DFT results

r²SCAN gives an In atom (bonded to 5 O; to 6 O without the defect; 2.40 Å from the defect) at an O vacancy (charge 0; the missing O was bonded to 2 In and 2 Ga; nearest metals Ga at 1.5 Å, Ga at 1.9 Å, In at 2.4 Å, In at 2.5 Å and Zn at 3.5 Å) in non-crystalline In–Ga–Zn oxide with [In]:[Ga]:[Zn] = 4:2:3 (remark: such values missed their lab check, which had only other elements; a learned potential made the glass; it may ionize in a larger cell) a quadrupole coupling C_Q of ¹¹⁵In of -143 MHz and a field-gradient asymmetry η of 0.80.
HSE06 on r²SCAN geometries gives an In atom (bonded to 5 O; to 4 O without the defect; 2.63 Å from the defect) at interstitial H (charge -1; as a hydroxyl; nearest metals Zn at 2.2 Å, Zn at 2.3 Å, In at 2.5 Å, In at 2.6 Å and In at 2.7 Å) in a-InGaZnO4 model prepared by cooling at 270 K/ps (remark: such values missed their lab check, which had only other elements; a learned potential made the glass; metals trap two of the electrons, and in HSE06 such forms are almost never as stable as charge +1; includes a lasting rearrangement of the glass) a quadrupole coupling C_Q of ¹¹⁵In of 284 MHz.
LAK on r²SCAN geometries predicts that an In atom (bonded to 6 O; 3.45 Å from the defect) at interstitial H (charge +1; as a hydroxyl; nearest metals In at 2.4 Å, Ga at 2.6 Å, In at 2.7 Å, In at 2.9 Å and Ga at 3.2 Å) in amorphous InGaO_x (In/Ga = 3/1) (remark: such values missed their lab check, which had only other elements; a learned potential made the glass) has a quadrupole coupling C_Q of ¹¹⁵In of 153 MHz.
HSE06 on r²SCAN geometries gives an In atom (bonded to 5 O; 3.50 Å from the defect) (the lower in coupling of 2 such) at interstitial H (charge -1; as H on metal; nearest metals Zn at 1.6 Å, Zn at 1.7 Å, In at 3.0 Å, Zn at 3.3 Å and In at 3.4 Å) in amorphous InZnO_x (In/Zn = 2/1) (remark: such values missed their lab check, which had only other elements; a learned potential made the glass; usually not the lowest form at this charge) a quadrupole coupling C_Q of ¹¹⁵In of 289 MHz.